formula & symmetry & case & functional & remark & result \\
\hline
monoclinic GaAl3N2As2 & Pm, No. 6 & Si incorporated on the Al sublattice (site 1 of 3), on 1 of 12 sublattice sites & WC & - & D(E) averaged from about 0.4 eV below to about 0.4 eV above EF 0.092 states/eV per atom \\
Cs3Na3As2 & R-3m & - & r2SCAN & - & ΔEf -0.5 eV per atom \\
rhombohedral SnGe4Se4Te & R3m, No. 160 & (11-20) slab, 8.0 Å thick & HSE06 & - & E_vac − E_VBM 5.2 eV \\
rhombohedral RbInBiH & R3m, No. 160 & Sb incorporated on the Bi sublattice, on 1 of 8 sublattice sites & LDA & doubtful: it includes the strain energy of another functional's geometry & ΔE_sub -0.2 eV \\
orthorhombic HfZr2PtAu2Al3 & Amm2, No. 38 & Ag incorporated on the Au sublattice, 25% Ag doping & v2-sregTM & - & D(E) averaged from about 0.4 eV below to about 0.4 eV above EF 0.456 states/eV per atom \\
monoclinic AgIn & P21/m, No. 11 & (100) slab, 9.7 Å thick & HSE06 & - & calculated VBM–CBM gap 0.0 eV \\
hexagonal MoSi2C3 & P63mc, No. 186 & P incorporated on the C sublattice (next to 3 Mo and 1 Si), on 1 of 24 sublattice sites & PBEsol & - & ΔE_sub -0.3 eV \\
SrAg3Ga2 & P6/mmm & neutral Sr vacancy, 36-atom cell & r2SCAN+D4 & - & D(E) averaged from about 0.4 eV below to about 0.4 eV above EF 0.399 states/eV per atom \\
tetragonal NbVCu2Ge4 & P4mm, No. 99 & Mo incorporated on the vanadium sublattice, on 1 of 4 sublattice sites & r2SCAN+rVV10+SOC & - & D(E) averaged from about 0.4 eV below to about 0.4 eV above EF 0.263 states/eV per atom \\
rhombohedral Mo2Cr3Fe & R-3m, No. 166 & W incorporated on the Mo sublattice, on 1 of 8 sublattice sites & mTASK & - & D(E) averaged from about 0.4 eV below to about 0.4 eV above EF 1.174 states/eV per atom \\
cubic UW3N8 & Pm-3m, No. 221 & - & PBEsol & - & D(E) averaged from about 0.4 eV below to about 0.4 eV above EF 0.577 states/eV per atom; ω_max(Γ) of the simulation cell 751.9 cm⁻¹ \\
trigonal Hf3Sn2S2Se8 & P-3m1, No. 164 & Ga incorporated on the Sn sublattice, on 1 of 6 sublattice sites & r2SCAN+D3(BJ) & doubtful: the moment doesn't fit the electron count, so bands are partly filled on this k-mesh & total magnetic moment per cell 0.594 μ_B; largest local magnetic moment (spin contribution) 0.159 μ_B \\
tetragonal HfZrPd2Cu2Al2 & P-4m2, No. 115 & Si incorporated on the Al sublattice (site 1 of 2), on 1 of 8 sublattice sites & r2SCAN & - & D(E) averaged from about 0.4 eV below to about 0.4 eV above EF 0.337 states/eV per atom \\
V2Pd & P4/nmm & (100) surface, 7.4 Å film & r2SCAN & doubtful & mean distance to the closest neighbouring atom 2.535 Å; height difference between the highest and lowest nuclei in the film 6.159 Å; min. internuclear distance 2.469 Å \\
triclinic GeBiTe3 & P-1, No. 2 & Al incorporated on the Ge sublattice, on 1 of 6 sublattice sites & LDA & - & calculated E_gap (HOMO-LUMO) 0.000 eV \\
cubic Zr3Zn3N & Fd-3m, No. 227 & Au incorporated on the Zn sublattice (12-fold site), on 1 of 12 sublattice sites & rev-vdW-DF2 & - & D(E) averaged from about 0.4 eV below to about 0.4 eV above EF 0.671 states/eV per atom \\
tetragonal Ti2FePt2CuAl2 & P-4m2, No. 115 & Ag incorporated on the Cu sublattice, on 1 of 4 sublattice sites & PBEsol & - & D(E) averaged from about 0.4 eV below to about 0.4 eV above EF 0.536 states/eV per atom; spin polarization near EF 18.47 %; total magnetic moment per cell 6.058 μ_B; largest local magnetic moment (spin contribution) 1.575 μ_B \\
Mg5In4Al & P4/mmm & - & PBEsol & - & mean atomic volume 22 Å3/atom \\
rhombohedral In2Ga2STe3 & R3m, No. 160 & (11-20) slab, 4.1 Å thick & HSE06 & - & calculated VBM–CBM gap 1.1 eV \\
tetragonal Ba2RuN2 & I4/mmm, No. 139 & neutral Ru self-interstitial, relative to the pure elements, supercell of 25 atoms & PBEsol & doubtful & formation energy E_f 2.5 eV \\
purple plague (AuAl2) & Fm-3m, No. 225 & - & HSE06 & - & D(E) averaged from about 0.4 eV below to about 0.4 eV above EF 0.260 states/eV per atom \\
orthorhombic Cd3ZnS3Se & Amm2, No. 38 & In incorporated on the Cd sublattice (next to 2 S and 2 Se), on 1 of 12 sublattice sites & SevenNet-l3i5+D3(BJ) (machine-learned potential) & - & ΔE_sub -0.1 eV \\
PdAu4In & C2/m & neutral Pd vacancy, 36-atom cell, from the pure elements & PBEsol & - & formation energy E_f 0.9 eV \\
rhombohedral CsHSe & R3m, No. 160 & - & r2SCAN & - & wavenumber of the lowest-lying optical phonon at the Brillouin zone centre (negative if imaginary) 57.33 cm⁻¹ \\